Crystal, Case, Method, Remark, Result
cubic Y2O3, "Y-site Si, at the Y site with 6 O neighbors (average distance 2.28 Å), spin moment 1 μB in the 0 charge state and 0 μB in the -1 charge state, with the -1 charge state in a metastable structure", HISS, one charge is never the lowest (negative U); the host itself traps this carrier about as well; this method missed its lab check, transition level above valence band (0/-1) 6.33 eV; transition level below conduction band (0/-1) 0.09 eV
AlN, "interstitial Co atom, q = +1, 2 unpaired spins", HSE06 (partly with r²SCAN force constants) + T-matrix, not checked against measurements; the defect's scattering is probably a little low; a charged defect's resonance can depend on the cell's size; leaves out scattering by the defect's spin or reorientation, "lowest resonant phonon-scattering frequency (sharp or broad, from the scattering phase shifts) 4.7 THz"
a-InZnO (In:Zn = 1:2), "O atom (bonded to 2 In and 2 Zn; to 2 In and 1 Zn without the defect; 3.03 Å from the defect) at an O vacancy (charge +2; the missing O was bonded to 2 In and 2 Zn; nearest metals Zn at 1.9 Å, In at 1.9 Å, Zn at 2.0 Å, In at 2.5 Å and Zn at 3.0 Å)", HSE06 on r²SCAN geometries, such values missed their lab check; a learned potential made the glass, quadrupole coupling C_Q of ¹⁷O -3.27 MHz
"Si3N4 (amorphous, surface F: 4.3 nm⁻², surface NH: 4.3 nm⁻²)", "etch step (*N)3SiF + CF4(g) → (*N)2SiF2 + *N(CF3) (CF4 breaking the Si-N back bond), reacting Si: initial d(Si-F) = 1.58 Å, d(Si-N) = 1.73, 1.77, 1.80 Å, 1.73 Å bond broken, 1.16 nm² supercell", r²SCAN+rVV10, "its edge-sharing tetrahedra may be unusually reactive; one patch of a glass that a learned potential made; one site of one small amorphous model; the surface is metastable, as it has a lower form", zero-point correction to the reaction energy (from the separated reactants to the product) 0.03 eV